First-principles data

Formula; Space group; Functional; Magnetic moment per atom [μ_B/atom]
FeNi4Pd; C2/m; DFT (r2SCAN); 1.1
K3TlPu2S6; C2/m; r2SCAN+rVV10; 0.7
ZrCo2SiC; Cmcm; DFT (r2SCAN); 0.0
Tl2Pu2Br7; Cmmm; r2SCAN+rVV10; 1.0
Ce5C2Br9; Pnma; r2SCAN+U; 0.0
FeCoZn2; P4mm; DFT (r2SCAN); 0.0
Ba2GaSn; P21/m; DFT (r2SCAN); 0.0
Cs4Pu3O10; P-1; r2SCAN+U; 0.5
TiFeSn; Pnma; DFT (r2SCAN); 0.0
CrHBr4; C2/c; r2SCAN+U+rVV10; 0.5
(NO2)IrF6; Cmmm; r2SCAN+rVV10; 0.0
BiPa3S8; R-3m; r2SCAN+rVV10; 0.0